First-principles data

Formula, Symmetry, System, Theory, Magnetic moment of In (in the lowest state) [μB], Relaxation volume (in the lowest state) [Å³], Shortest In-Si distance (in the lowest state) [Å], Shortest In-Mo distance (in the lowest state) [Å]
MoSi2, I4/mmm, indium diffusing interstitially, DFT (r2SCAN), 0, 28.1, 2.58, 2.68